DFT results

formula & symmetry & functional & DOS within ~0.4 eV of EF [states/eV per atom] \\
\hline
ZrSb & P213 & BLYP & 0.476 \\
PdPt3Ge4 (palladium platinum germanide) & Pm & r2SCAN+rVV10 & 0.250 \\